Calculated properties

| Crystal | Symmetry | Case | Method | Remark | Surface energy σ [J m-2] |
|---|---|---|---|---|---|
| triclinic BiAl4Sn3P4S20Br | P1, no. 1 | (001) surface | r2SCAN+rVV10 | - | 0.11 |
| cubic TaVTc2 | Fm-3m, no. 225 | (111) surface | DFT (r2SCAN) | - | 3.38 |
| triclinic (BF3)(SOF2)(CF4)2 | P1, no. 1 | (001) surface | r2SCAN+D4 | - | 0.07 |
| cubic SnS | P2_13, no. 198 | (210) surface | r2SCAN+rVV10 | - | 0.43 |
| monoclinic LaHfZr4GeNbO16 | P2_1, no. 4 | (122) surface | DFT (r2SCAN) | - | 1.26 |
| Pb6SiO8 | P63mc | (10-10) surface | DFT (r2SCAN) | - | 0.21 |
| FeF4 | I41md | (111) surface | DFT (r2SCAN) | may be polar | 0.25 |
| Ba3ZnTe2S3 | P63/m | (31-40) surface | r2SCAN+rVV10 | - | 0.45 |